Simulation summary

[DFT (r2SCAN)] Sr3MoO6 (space group R-3): εs = 14.7
[DFT (r2SCAN)] ErPt2Si2 (space group P4/nmm): mean on-site interatomic force constant (IFC) for Er = 85 N/m, mean on-site interatomic force constant (IFC) for Pt = 174 N/m, mean on-site interatomic force constant (IFC) for Si = 171 N/m
[r²SCAN+SOC] Ba2MgSi2O7 (space group P-421m), n-type carriers: absolute Seebeck coefficient S(T = 600 K) at doping level N = 1e+18 cm⁻³ = -491 μV K⁻¹, absolute Seebeck coefficient S(T = 600 K) at doping level N = 1e+19 cm⁻³ = -295 μV K⁻¹, absolute Seebeck coefficient S(T = 600 K) at doping level N = 1e+20 cm⁻³ = -123 μV K⁻¹
[r²SCAN+SOC] tetragonal BiOI (space group P4/nmm), hole carriers: absolute Seebeck coefficient S(T = 300 K) at doping level N = 1e+18 cm⁻³ = 681 μV K⁻¹, absolute Seebeck coefficient S(T = 300 K) at doping level N = 1e+19 cm⁻³ = 483 μV K⁻¹, absolute Seebeck coefficient S(T = 300 K) at doping level N = 1e+20 cm⁻³ = 289 μV K⁻¹, absolute Seebeck coefficient S(T = 300 K) at doping level N = 1e+21 cm⁻³ = 121 μV K⁻¹
[DFT (r2SCAN)] La6MoO12 (space group R-3): upper limit of the phonon spectrum = 725 cm^-1, average phonon frequency = 284 cm^-1, ΘD from the first moment of the phonon DOS = 545 K, widest phononic band gap = 86 cm^-1, vibrational zero-point energy = 52.8 meV/atom, constant-volume specific heat capacity at 298 K = 0.353 J g⁻¹ K⁻¹
[DFT (r2SCAN)] BiScO3 (space group R3c): Frohlich constant for electrons = 1.94, electron-polaron binding energy Eb = 123 meV, polaron-renormalized electron effective mass = 0.97 m0, effective longitudinal optical phonon frequency = 62 meV
[r²SCAN+rVV10 and r²SCAN] TlSmP2Se6 (space group P21): frequency ω of the strongest infrared-active mode = 426 cm^-1, infrared intensity IIR of the strongest IR-active phonon = 308 km/mol, summed IR intensity ΣI_IR = 1785 km/mol, highest polar longitudinal optical phonon frequency = 506 cm^-1
[DFT (r2SCAN)] BaRh2Sn2 (space group I4/mmm): ħω_p = 3.5 eV, root-mean-square Fermi velocity = 0.59 ×10⁶ m/s, electron–phonon coupling-weighted log-average phonon energy ħω_log = 9.3 meV, coupling-weighted RMS phonon energy = 12 meV, Eliashberg function moment 2∫ω α²F(ω) dω = 37 meV², phonon energy at which the cumulative electron-phonon coupling λ(ω) reaches half its total = 8.4 meV